Q: What does DFT-HSE06 give for As₄Ga₂Sr₃ (No. 15)?
A: The computed band gap Eg is 1.4 eV.